At the r2SCAN+rVV10 level, Er-doped monoclinic Hf₀.₅Zr₀.₅O₂ (P21/c) with Er on 6.25% of cation sites and charge-compensating vacancies on 1.56% of O sites (in-plane cell vectors of the polar phase's (111) plane scaled by 0% biaxial strain, own orientation of lowest energy, one special quasi-random Hf₁₅Zr₁₅Er₂O₆₃ cell) (remark: the monoclinic phase is strongly distorted) shows an effective CN of Er of 6.5, a mean bond length around Er of 2.278 Å, an effective CN of Hf of 6.2, a mean bond length around Hf of 2.117 Å, an effective CN of Zr of 6.2 and a mean bond length around Zr of 2.131 Å.
According to r2SCAN+rVV10, polar orthorhombic (Pca21) HfO₂ with Er on 6.25% of the cation sites and compensating vacancies on 1.56% of the O sites ((111) thin film under -2% biaxial strain, one quasirandom Hf₃₀Er₂O₆₃ supercell) has an effective CN of Er of 6.4, a mean bond length around Er of 2.229 Å, an effective CN of Hf of 6.7, a mean bond length around Hf of 2.115 Å, an effective CN of O of 3.4 and a mean bond length around O of 2.119 Å.
At the r2SCAN+rVV10 level, HfO₂ in the tetragonal P42/nmc structure with Er replacing 18.8% of the cations, charge-balanced by vacancies on 4.69% of the O sites (zero pressure, one Hf₂₆Er₆O₆₁ SQS) (remark: the tetragonal cell is distorted, and is tetragonal only on average; nearer to cubic than to tetragonal) shows an effective CN of Er of 7.2, a mean bond length around Er of 2.305 Å, an effective CN of Hf of 6.7, a mean bond length around Hf of 2.136 Å, an effective CN of O of 3.5 and a mean bond length around O of 2.157 Å.
At the r2SCAN+rVV10 level, Er-doped monoclinic ZrO₂ (P21/c) with Er on 6.25% of cation sites and charge-compensating vacancies on 1.56% of O sites (zero pressure, one Zr₃₀Er₂O₆₃ SQS) shows an effective CN of Er of 6.8, a mean bond length around Er of 2.263 Å, an effective CN of Zr of 6.6, a mean bond length around Zr of 2.138 Å, an effective CN of O of 3.4 and a mean bond length around O of 2.145 Å.